SrPtGe$_3$ [I4mm], electrons as charge carriers by HSE06+SOC → absolute Seebeck coefficient S(T = 300 K) at doping level N = 1e+18 cm⁻³ -2 μV/K, absolute Seebeck coefficient S(T = 300 K) at doping level N = 1e+19 cm⁻³ -2 μV/K, absolute Seebeck coefficient S(T = 300 K) at doping level N = 1e+20 cm⁻³ -2 μV/K, absolute Seebeck coefficient S(T = 300 K) at doping level N = 1e+21 cm⁻³ -4 μV/K
gray tin (Sn), mobile holes (h⁺) by r²SCAN+SOC (remark: The undoped crystal's own electrons and holes change the coefficient by 10 μV/K or more up to 10¹⁹ per cm³ at 300 K, up to 10²⁰ at 600 K and up to 10²⁰ at 900 K, and the second set's often at heavier doping and lower temperature too. Those values, of which some even have their sign reversed, hang on the overlap, and on giving electrons and holes the same relaxation time. r2SCAN can close a real gap. HSE06 gives these bands no gap) → absolute Seebeck coefficient S(T = 300 K) at doping level N = 1e+18 cm⁻³ -67 μV/K, absolute Seebeck coefficient S(T = 300 K) at doping level N = 1e+19 cm⁻³ -60 μV/K, absolute Seebeck coefficient S(T = 300 K) at doping level N = 1e+20 cm⁻³ 45 μV/K
TlBS2 [R-3m], holes by r²SCAN+SOC → absolute Seebeck coefficient S(T = 300 K) at doping level N = 1e+18 cm⁻³ 713 μV/K, absolute Seebeck coefficient S(T = 300 K) at doping level N = 1e+19 cm⁻³ 514 μV/K, absolute Seebeck coefficient S(T = 300 K) at doping level N = 1e+20 cm⁻³ 317 μV/K, absolute Seebeck coefficient S(T = 300 K) at doping level N = 1e+21 cm⁻³ 124 μV/K
Ca$_4$O$_3$F$_2$ [C2/m], electrons as charge carriers by r²SCAN+SOC → absolute Seebeck coefficient S(T = 300 K) at doping level N = 1e+18 cm⁻³ -422 μV/K, absolute Seebeck coefficient S(T = 300 K) at doping level N = 1e+19 cm⁻³ -230 μV/K, absolute Seebeck coefficient S(T = 300 K) at doping level N = 1e+20 cm⁻³ -81 μV/K, absolute Seebeck coefficient S(T = 300 K) at doping level N = 1e+21 cm⁻³ -37 μV/K
Pt$_2$CdZn [P4/mmm], mobile holes (h⁺) by r²SCAN+SOC (remark: The undoped crystal's own electrons and holes change the coefficient by 10 μV/K or more up to 10²¹ per cm³ at 300 K, up to 10²¹ at 600 K and up to 10²¹ at 900 K, and the second set's often at heavier doping and lower temperature too. Those values hang on the overlap, and on giving electrons and holes the same relaxation time) → absolute Seebeck coefficient S(T = 300 K) at doping level N = 1e+18 cm⁻³ 0 μV/K, absolute Seebeck coefficient S(T = 300 K) at doping level N = 1e+19 cm⁻³ 0 μV/K, absolute Seebeck coefficient S(T = 300 K) at doping level N = 1e+20 cm⁻³ 0 μV/K, absolute Seebeck coefficient S(T = 300 K) at doping level N = 1e+21 cm⁻³ 0 μV/K
SrIn$_2$ [P6$_3$/mmc], electrons as charge carriers by HSE06+SOC → absolute Seebeck coefficient S(T = 300 K) at doping level N = 1e+18 cm⁻³ -22 μV/K, absolute Seebeck coefficient S(T = 300 K) at doping level N = 1e+19 cm⁻³ -22 μV/K, absolute Seebeck coefficient S(T = 300 K) at doping level N = 1e+20 cm⁻³ -23 μV/K, absolute Seebeck coefficient S(T = 300 K) at doping level N = 1e+21 cm⁻³ -31 μV/K
BiMg$_2$AlO$_6$ [R3], mobile holes (h⁺) by HSE06+SOC → absolute Seebeck coefficient S(T = 300 K) at doping level N = 1e+18 cm⁻³ 756 μV/K, absolute Seebeck coefficient S(T = 300 K) at doping level N = 1e+19 cm⁻³ 558 μV/K, absolute Seebeck coefficient S(T = 300 K) at doping level N = 1e+20 cm⁻³ 361 μV/K, absolute Seebeck coefficient S(T = 300 K) at doping level N = 1e+21 cm⁻³ 177 μV/K
NaDyS$_2$ [R$\bar{3}$m], mobile holes (h⁺) by HSE → absolute Seebeck coefficient S(T = 300 K) at doping level N = 1e+18 cm⁻³ 587 μV/K, absolute Seebeck coefficient S(T = 300 K) at doping level N = 1e+19 cm⁻³ 390 μV/K, absolute Seebeck coefficient S(T = 300 K) at doping level N = 1e+20 cm⁻³ 211 μV/K, absolute Seebeck coefficient S(T = 300 K) at doping level N = 1e+21 cm⁻³ 92 μV/K
CdZnS$_2$ [Pmc2$_1$], mobile holes (h⁺) by r²SCAN+SOC → absolute Seebeck coefficient S(T = 300 K) at doping level N = 1e+18 cm⁻³ 506 μV/K, absolute Seebeck coefficient S(T = 300 K) at doping level N = 1e+19 cm⁻³ 313 μV/K, absolute Seebeck coefficient S(T = 300 K) at doping level N = 1e+20 cm⁻³ 157 μV/K, absolute Seebeck coefficient S(T = 300 K) at doping level N = 1e+21 cm⁻³ 68 μV/K
C$_4$H$_{14}$Li$_2$O$_{12}$P$_4$ [C2/c], electrons as charge carriers by HSE06+SOC → absolute Seebeck coefficient S(T = 300 K) at doping level N = 1e+18 cm⁻³ -451 μV/K, absolute Seebeck coefficient S(T = 300 K) at doping level N = 1e+19 cm⁻³ -257 μV/K, absolute Seebeck coefficient S(T = 300 K) at doping level N = 1e+20 cm⁻³ -95 μV/K, absolute Seebeck coefficient S(T = 300 K) at doping level N = 1e+21 cm⁻³ -21 μV/K
TlBa2SbO6 [Fm-3m], electrons by r²SCAN+SOC (remark: The undoped crystal's own electrons and holes change the coefficient by 10 μV/K or more up to 10¹⁹ per cm³ at 600 K and up to 10¹⁹ at 900 K, and the second set's often at heavier doping and lower temperature too. Those values hang on the gap, and on giving electrons and holes the same relaxation time. r2SCAN usually makes a gap too narrow. HSE06 gives these bands a gap of 1.10 eV) → absolute Seebeck coefficient S(T = 300 K) at doping level N = 1e+18 cm⁻³ -216 μV/K, absolute Seebeck coefficient S(T = 300 K) at doping level N = 1e+19 cm⁻³ -77 μV/K, absolute Seebeck coefficient S(T = 300 K) at doping level N = 1e+20 cm⁻³ -22 μV/K
Mg2SnSiN4 [I-42m], holes by r²SCAN+SOC → absolute Seebeck coefficient S(T = 300 K) at doping level N = 1e+18 cm⁻³ 636 μV/K, absolute Seebeck coefficient S(T = 300 K) at doping level N = 1e+19 cm⁻³ 437 μV/K, absolute Seebeck coefficient S(T = 300 K) at doping level N = 1e+20 cm⁻³ 239 μV/K, absolute Seebeck coefficient S(T = 300 K) at doping level N = 1e+21 cm⁻³ 61 μV/K